DFT results

crystal, space group, case, method, remark, fault energy per unit area [mJ/m²]
Cu3Au, Pm-3m, "superlattice intrinsic stacking fault (SISF) on (111), with a shift of 1/3[-1-12], under 3% tensile strain along the plane's normal, counting the work against that constant stress", LDA on r2SCAN geometries, the same calculation in r2SCAN missed its lab check, 54.2